compound & symmetry & system & method & result & experimental value \\
\hline
LiBiO3 & R3 & - & DFT (PBEsol) & ρ 6.979 g/cm3; average nearest-neighbor distance ⟨d$_{NN}$⟩ 2.054 Å; unit-cell parameter a 5.442 Å; length of lattice vector c 29.39 Å & - \\
cubic ordered Mg$_{0.75}$Cd$_{0.25}$O & Pm$\bar{3}$m & - & DFT (PBEsol) & ρ 4.875 g/cm3; average nearest-neighbor distance ⟨d$_{NN}$⟩ 2.198 Å; unit-cell parameter a 4.395 Å; mean distance d$_{avg}$ of the 6 nearest atoms from the Mg site 2.198 Å & - \\
monoclinic ZrGe$_3$Si$_2$N$_8$ & C2 & - & DFT (PBEsol) & ρ 5.053 g/cm3; average nearest-neighbor distance ⟨d$_{NN}$⟩ 1.782 Å; unit-cell parameter a 9.662 Å; cell length b 6.686 Å; length of lattice vector c 6.604 Å; angle between the a and c axes of the conventional cell 132.7 degrees & - \\
trigonal ZrSi$_3$C$_4$ & P3m1 & - & DFT (PBEsol) & ρ 3.964 g/cm3; average nearest-neighbor distance ⟨d$_{NN}$⟩ 1.923 Å; unit-cell parameter a 3.188 Å; length of lattice vector c 10.64 Å; mean distance d$_{avg}$ of the 4 nearest atoms from the Zr site 2.118 Å & - \\
hexagonal RbMnBr$_3$ & P6$_3$/mmc & (0001)-layered antiferromagnetic order & DFT (PBE) & ρ 3.867 g/cm3; average nearest-neighbor distance ⟨d$_{NN}$⟩ 2.914 Å & RbMnBr3 (CsNiCl3 type, P63/mmc): density 3.98 g/cm³ (298 K, pycnometry) \\
orthorhombic Pb$_3$Cl$_5$Br & Cmc2$_1$ & 4.5 GPa & DFT (r2SCAN) & ρ 6.356 g/cm3; average nearest-neighbor distance ⟨d$_{NN}$⟩ 2.878 Å; mean first-shell distance at the Cl site 3.200 Å & - \\
WN & P-62m & - & DFT (PBEsol) & ρ 15.23 g/cm3; average nearest-neighbor distance ⟨d$_{NN}$⟩ 2.027 Å; unit-cell parameter a 5.072 Å; length of lattice vector c 2.904 Å; mean first-shell distance at the W site 2.105 Å & WN (hexagonal, P-6m2): density 15940 kg/m³ \\
WC-type VN & P$\bar{6}$m2 & - & DFT (PBEsol) & ρ 6.453 g/cm3; average nearest-neighbor distance ⟨d$_{NN}$⟩ 2.043 Å; unit-cell parameter a 2.712 Å; length of lattice vector c 2.624 Å; minimum distance from V to any other atom 2.043 Å & VN (face-centred cubic, Fm-3m): density 6.1 g/cm³ \\